First-principles data

formula	symmetry	case	method	result
Cu4Tl3NaTe2O12	No. 12	at 300 K	r2SCAN	median phonon group velocity (heat-carrying modes, κ_max direction) 1.2 km s⁻¹; median τph (heat carriers, highest-κ direction) 0.99 ps
ScLa3S6	No. 58	at 600 K	r2SCAN	median phonon group velocity (heat-carrying modes, κ_max direction) 1.7 km s⁻¹; median τph (heat carriers, highest-κ direction) 2.7 ps
Bi2OS2	C2/m	at 300 K	r2SCAN+rVV10	median phonon group velocity (heat-carrying modes, κ_max direction) 1.6 km s⁻¹; median τph (heat carriers, highest-κ direction) 6.6 ps
alpha-PtNa2O3	No. 15	at 300 K	r2SCAN	median phonon group velocity (heat-carrying modes, κ_max direction) 2.4 km s⁻¹; median τph (heat carriers, highest-κ direction) 12 ps
GaScBa2Se5	No. 36	at 600 K	r2SCAN+rVV10	median phonon group velocity (heat-carrying modes, κ_max direction) 1.4 km s⁻¹; median τph (heat carriers, highest-κ direction) 4.4 ps
GaSiTe	No. 166	at 600 K	r2SCAN+rVV10	median velocity of phonons carrying heat along the worst-conducting direction 0.74 km s⁻¹; median lifetime of phonons carrying heat along the worst-conducting direction 48 ps
Zr2La2O5S2	No. 139	at 600 K	r2SCAN	median phonon group velocity (heat-carrying modes, κ_max direction) 2.5 km s⁻¹; median τph (heat carriers, highest-κ direction) 6.2 ps
Pt2GeO6	No. 12	at 300 K	r2SCAN+rVV10	median velocity of phonons carrying heat along the worst-conducting direction 1.3 km s⁻¹; median lifetime of phonons carrying heat along the worst-conducting direction 51 ps